First-principles data

tetragonal Al3Ru2 (I4/mmm), gallium-for-ruthenium substitution, 1 in 18 by DFT-HSE06 -> density of states within about 0.4 eV of the Fermi level 0.177 states/eV per atom
γ-tungsten trioxide, arsenic-for-tungsten substitution (site 2 of 2), 1 in 8 by DFT-r2SCAN -> lattice constant a 7.415 Å, lattice constant b 7.439 Å, lattice constant c 10.48 Å, mean distance from the doped site to its 6 nearest neighbours 1.828 Å, change in volume per atom -4.380 %
ZrMoN2 (P31m) by HISS -> computed smallest direct gap 0.825 eV, hole mass (harmonic mean over directions) 0.401 m_e
monoclinic CoTa2Si2 (C2/m), (100)-oriented surface, 4.2 Å film by DFT-PBEsol -> work function 4.44 eV
NbO (Pm-3m), In substituting for Nb, 1 in 12 by DFT-HSE06 -> density of states within about 0.4 eV of the Fermi level 0.226 states/eV per atom
orthorhombic Ru2YCP (Cmcm) by PET-OMAD-S (machine-learned potential) -> energy of formation -0.73 eV per atom
monoclinic BiAs2SbSe2Te4 (Pm) by DFT (LDA) (remark: doubtful: it includes the strain energy of another functional's geometry) -> energy of formation -0.07 eV per atom
tetragonal Co2CaSi2N (I4/mmm) by DFT-r2SCAN -> volume 13.5 Å³ per atom
cubic CdMg3S4 (P-43m) by DFT-r2SCAN -> lattice constant a 5.714 Å
hexagonal rubidium nickel tribromide (RbNiBr3) (P63/mmc) by DFT-HSE06 (remark: not the ground state) -> computed widest gap near the Fermi level 3.284 eV, computed gap between filled and empty levels 3.284 eV, largest spin moment on one atom 1.637 μB
Al4PAs2Sb (I-42m), (100) surface, 8.6 Å film by DFT (LDA) -> ionization potential 5.05 eV
La2Pd4BiSb3 (P-4m2) by DFT-r2SCAN -> lattice constant a 4.697 Å, lattice constant c 10.62 Å
Nb3TeCl7 (P-3m1) by r²SCAN+rVV10 -> volume 23.6 Å³ per atom
trigonal Si3C2Sn (P3m1), phosphorus-for-carbon substitution (site 2 of 4), 1 in 12 by DFT-PBEsol -> density of states within about 0.4 eV of the Fermi level 0.113 states/eV per atom
tetragonal GaPdRuZr (I-4m2), neutral ruthenium vacancy, 32-atom cell by DFT-PBEsol -> density of states within about 0.4 eV of the Fermi level 0.411 states/eV per atom
HMnCl3, sheet by HSE12 -> ionization potential 7.81 eV
monoclinic bismuth oxyselenide (Bi2O2Se) (C2/c), (100)-oriented surface, 4.1 Å film by r²SCAN+D4 -> ionization potential 4.72 eV [experimental value: Bi2O2Se (I4/mmm): ionisation energy 5.1 eV (n-type, valence band level)]
trigonal Rh2SrO6 (P-31m) by DFT-PBEsol -> density of states within about 0.4 eV of the Fermi level 0.756 states/eV per atom, spin polarisation near the Fermi level 1.48 %, largest spin moment on one atom 0.239 μB
TaNb4 (I4/m) by HSE03 -> computed band gap 0.00 eV
monoclinic BiCu4Au8 (C2/m), neutral bismuth on the gold site (site 2 of 4), 26-atom cell, from the pure elements by SG4 (remark: doubtful: it includes the strain energy of another functional's geometry) -> defect formation energy -0.12 eV
Ag3LaGa2O6 (C2/m) by DFT-HSE06 -> density 6.881 g/cm³, mean distance to the nearest neighbour 2.071 Å, lattice constant a 5.580 Å, lattice constant b 9.685 Å, lattice constant c 6.494 Å, β of the conventional cell 106.3 °
orthorhombic AlPd2Ni4Ti5 (Imm2) by DFT-r2SCAN -> volume 13.9 Å³ per atom
trigonal AlW5N6 (P3m1), neutral aluminum vacancy, 48-atom cell by DFT-HSE06 -> density of states within about 0.4 eV of the Fermi level 0.424 states/eV per atom
Ti6CuTe2 (P-62m) by DFT-HSE06 -> computed band gap 0.00 eV
cubic RhIrMnHf (F-43m) by PBEsol+DMFT -> largest lasting moment of a d shell in the paramagnet 3.972 μB, largest instantaneous moment of a d shell 4.070 μB
triclinic Ge5Si2C9 (P1), tin-for-germanium substitution (site 2 of 5), 1 in 15 by DFT-HSE06 (remark: doubtful: it includes the strain energy of another functional's geometry) -> substitution energy 1.24 eV
Sn6Se4S (C2) by DFT-PBEsol -> density of states within about 0.4 eV of the Fermi level 0.335 states/eV per atom
orthorhombic AlPd5Mg2 (Pbam), cadmium-for-magnesium substitution, 1 in 8 by DFT-r2SCAN -> density of states within about 0.4 eV of the Fermi level 0.230 states/eV per atom
triclinic FeLiO3 (P1) by GAM (remark: not the ground state) -> largest spin moment on one atom 2.497 μB
monoclinic strontium iron niobate (Sr2FeNbO6) (P21/c), (010)-oriented surface, 11.1 Å film by r²SCAN+rVV10 (remark: not the ground state) -> surface energy 1.43 J/m²
orthorhombic Pd2PtZr (Cmcm) by DFT-HSE06 -> density of states within about 0.2 eV of the Fermi level 0.211 states/eV per atom
AuCu2InSn4 (P-3m1), (11-20) surface, 10.8 Å film by BEEF-vdW (remark: doubtful: it includes the strain energy of another functional's geometry) -> surface energy 0.51 J/m²